First-principles data

| crystal | space group | functional | density [g/cm³] | cohesive energy per atom [eV per atom] | total DOS at the Fermi energy [per eV per atom] | observed |
|---|---|---|---|---|---|---|
| Ni₂O₃ | C2/m | r2SCAN | 5.98 | 4.56 | 0.30 | Ni2O3 (phase not stated): density = 4.83 g/cm³ |